2H-MoS2 (P63/mmc), neutral S-on-Mo antisite, 24-atom cell | PBE+D3(BJ) | mean outward shift of the defect site's first shell of neighbours 0.018 Å | largest shift of a host atom 0.053 Å
WMoAl10 (P312), Zn substituting for Al (site 2 of 5), 1 in 30 | PBE | density of states within about 0.4 eV of the Fermi level 0.214 states/eV per atom
CdZn2O3 (P21), Ni substituting for Zn (site 2 of 2), 1 in 8 | PBEsol (remark: doubtful: it relaxed to a cell whose proportions differ from the given one's by over 8%) | substitution energy 2.37 eV
Fe1 P1 Te3 (C2/m, no. 12), sheet, 1 layer | rev-vdW-DF2 | ionization potential 4.94 eV
Sn4S5Se3 (P3m1), sheet, 2 layers | r2SCAN+rVV10 (remark: doubtful) | electron affinity 5.19 eV
NiCuSe2S2 (P2/m) | MACE-MPA-0 (machine-learned potential) | volume 17.6 Å³ per atom
gallium selenide, Hg atom occupying a Ga lattice site in a sheet, under -1% of biaxial strain in its plane, 12.5% Hg | PBEsol (remark: doubtful: the moment doesn't fit the electron count, so bands are partly filled on this k-mesh) | net spin moment of the cell 0.750 μB | largest spin moment on one atom 0.069 μB
tin(100) surface (Imma, no. 74), 5.8 Å film | PBE | work function 3.97 eV [measured: Sn (I41/amd): work function 4.4 eV ((100) face)]
Ge1 Si1 Zr1 (C2/c, no. 15) | PBEsol | volume 16.9 Å³ per atom
Pt-Ni-Al compound PtNiAl₃ (P3m1, no. 156) | SevenNet-0 (machine-learned potential) | volume 15.1 Å³ per atom
CuAgAl2Se4 (I-4) | PBE0 | computed band gap 2.59 eV
gold | PBEsol | density of states within about 0.4 eV of the Fermi level 0.320 states/eV per atom | shear modulus (Hill average) 24.53 GPa | Young's modulus (Hill average) 70.32 GPa | elastic constant C11 194.1 GPa | elastic constant C12 167.0 GPa | elastic constant C44 36.45 GPa [measured: shear modulus 28.5 GPa (fcc), Young's modulus 82.7 GPa (wrought), C11 186 GPa (single crystal, 298 K, adiabatic), C12 157 GPa (fcc, single crystal, 298 K), C44 42 GPa (fcc)]
Ti-Mn-Ga compound TiMnGa₂ (Pmmm, no. 47), (110) surface, 4.4 Å film | PBEsol | surface energy 1.54 J/m²
Mg3ZnO4 (R-3m), (11-20) surface, 7.6 Å film | PBE+D3(BJ) | electron affinity 2.99 eV
HfTiN2 (P4/mmm) | LDA | density of states within about 0.4 eV of the Fermi level 0.379 states/eV per atom
calcium cobalt oxide (Ca₂Co₂O₅) (Pbam, no. 55) | PBEsol | lattice constant a 5.253 Å | lattice constant b 10.08 Å | lattice constant c 3.663 Å